DFT results

- a Si dangling bond (backed by three O) near the interface of SiO2 on the polar faces of 4H-SiC, 4.6 Å into the amorphous SiO2 from interface 1, the Si face, (0001), of 4H-SiC against SiO2, total charge 0, reaction: Si• + HF → Si-F + H: DFT (r2SCAN) (remark: one path at one site in one model; the released atom ends up bonded, not free; an end point may not be fully relaxed; more than one step, with one saddle converged; the reactants have a lower arrangement; only H's modes are counted; not checked against measurements) zero-point correction to the forward barrier (with hydrogen) -0.160 eV, zero-point correction to the forward barrier (with deuterium) -0.113 eV, zero-point correction to the reverse barrier (with hydrogen) -0.110 eV, zero-point correction to the reverse barrier (with deuterium) -0.078 eV, zero-point correction to the reaction energy (with hydrogen) -0.050 eV, zero-point correction to the reaction energy (with deuterium) -0.035 eV
- freestanding (101)-oriented HfO2 thin film 8 cation layers thick, cut from the ferroelectric orthorhombic Pca2_1 phase, c as polar axis, F⁻ bound to the positive polar surface and F on O sites of the negative one, areal density 1 per 36 Å² each: one-shot HSE06 on r²SCAN+rVV10 orbitals and geometries (remark: not checked against measurements) surface energy (mean of both faces, relative to the crystal and free HF and H2O at 0 K) 1.03 J/m2, energy relative to the bulk monoclinic (P21/c) phase and free HF and H2O at 0 K 364.1 meV per cation, energy of the crystal that it was cut from relative to the bulk monoclinic (P21/c) phase 71.9 meV per cation, energy change from the bare film (per pair of charges put on the faces, taking up HF and giving off H2O, negative if favorable) -4.099 eV, change in ionisation energy from the bare film (from the bulk band edge, mean of both faces) 0.61 eV
- (Na, Ga)-codoped w-ZnO with Na on 4.17% and Ga on 4.17% of cation sites, fully relaxed, single Zn44Na2Ga2O48 SQS: r²SCAN+rVV10 (remark: not checked against measurements) longitudinal sound speed along c at open circuit 6.41 km/s
- rutile SnO2 [P42/mnm], In on Sn's site next to interstitial H, charge 0, atom: O with 2 Sn at 2.02 to 2.03 Å and 1 In at 2.14 Å, 2.1 Å from the defect: HSE06 ΔSCF on r²SCAN geometries (remark: such values missed their lab check) core-level O 1s binding-energy shift (relative to the perfect crystal) -0.48 eV
- gaseous Mo(O2CH)⁺, quintet, cation of: (formato)molybdenum: ωB97X-D3(BJ) Mo-O distance (center to ligand) 2.048 Å, O-Mo-O angle 64 degrees
- clean MgO(100), Al atom (bonded to 2 C and Cl, and to O of the surface) of intact adsorbed AlMe2Cl, coverage = 0.71/nm2: r²SCAN on r²SCAN+rVV10 geometries Bader charge of Al (ground state) 2.34 e, Bader charge of Al (with the core hole, counting its charge) 2.47 e, adsorbate's gain of Bader electrons with the core hole (which overstates the charge transfer) 0.20
- the sublimation Al6(C3H7N)6H6(s) → Al6(C3H7N)6H6(g) (C3H7N has SMILES CC(C)[N-2]), molecular crystal, space group P-1, 4 formula units per primitive cell: r²SCAN-D4//rev-vdW-DF2 (remark: the same calculation in rev-vdW-DF2 missed its lab check on differences between like compounds) static sublimation energy (no vibrations) 129.1 kJ/mol, sublimation enthalpy at 298 K (estimated as the static energy minus 2RT) 124.1 kJ/mol, D4 dispersion part of the static sublimation energy 96.6 kJ/mol
- gaseous AlMe(iPr), name: isopropyl(methyl)aluminium: ωB97M-V//ωB97X-D3(BJ) Al 3p share of the orbital emptied by vertical ionization 42 %, Al 3s share of the orbital emptied by vertical ionization 26 %, C 2p share of the orbital emptied by vertical ionization 17 %, H 1s share of the orbital emptied by vertical ionization 5 %, share of the orbital emptied by vertical ionization that lies outside the free atoms' occupied shells 7 %, root-mean-square radius of the orbital emptied by vertical ionization 1.9 Å
- a-In–Ga–Zn–O with cation ratio In:Ga:Zn = 10:1:1, O atom (bonded to 3 In; 2.63 Å from the defect) at interstitial H (charge -1; as H on metal; nearest metals In at 1.8 Å, In at 2.1 Å, In at 2.8 Å, In at 2.8 Å and In at 2.8 Å): DFT (r2SCAN) (remark: such values missed their lab check; a learned potential made the glass; usually not the lowest form at this charge; the sign means little, as η is near 1) quadrupole coupling C_Q of ¹⁷O -4.59 MHz, field-gradient asymmetry η 0.98
- zinc blende Si0.5Ge0.5, P–Sb defect pair (PGe–SbSi), alloy with ordered site occupancies, energetically preferred defect structure taken separately for each charge: DFT (r2SCAN) (remark: not checked against measurements) lowest principal value of the elastic dipole (positive if it expands the crystal) (charge 0) 1.5 eV, middle principal value of the elastic dipole (positive if it expands the crystal) (charge 0) 1.5 eV, highest principal value of the elastic dipole (positive if it expands the crystal) (charge 0) 12.3 eV
- the reaction Mo(N(CH3)2)4* → Mo(N(CH3)2)3* + N(CH3)2* on Mo(110) precovered with 24.0 B per nm², 1.75 nm² cell: rev-vdW-DF2 (remark: this method missed its lab check on clean surfaces' barriers; the saddle has no imaginary mode on a rigid slab; the surface itself rearranges; the search may have missed a lower arrangement of the layer; the clean surface's value is doubtful) energy of the transition state less that on the clean surface, both relative to the gas -0.29 eV
- Au cluster with 3 atoms on W(110), lowest-energy flat-lying configuration: r²SCAN+rVV10 shortest Au-Au distance within the cluster 2.94 Å, shortest distance to a surface W atom 2.66 Å, net Bader charge on the cluster -1.51 e, net Hirshfeld spin moment on the cluster 0.0 μB, adhesion energy against the free cluster frozen in this shape (positive if bound) 9.53 eV